DFT results

| compound | case | functional | remark | integrated IR absorption intensity per cell, polarised along the surface normal [km/mol] |
|---|---|---|---|---|
| OH-terminated α-cristobalite SiO₂(101) with 4.9 single Si-OH groups per nm² | band of the O-H stretch of weakly hydrogen-bonded OH bonded to Si (one mode per cell) at the reacting site before the step O-SiMe3* + MgCp2 → O-Mg(C5H5)* + Si(C5H5)Me3 (earlier: SiMe3(NMe2) binds at O-H and loses NMe2 as HNMe2), lateral cell size 1.6 nm² | r2SCAN+rVV10 | not checked against measurements | 1.7 |